Simulation summary

compound	symmetry	case	functional	net spin on the atom (in its Voronoi cell) [electrons]	net s spin on the atom (in its PAW sphere) [electrons]	net p spin on the atom (in its PAW sphere) [electrons]	net d spin on the atom (in its PAW sphere) [electrons]
diamond cubic silicon	Fd3̄m, no. 227	complex of a cobalt interstitial and a germanium substitutional (Coᵢ–Ge_Si), charge +1, spin 1, about C2v symmetry, nucleus: Si with 4 Si at 2.35 to 2.39 Å and 1 Co at 2.42 Å, 2.42 Å from the atom with the most spin, mean of 2 alike	HSE06	0.033	0.002	0.019	-0.003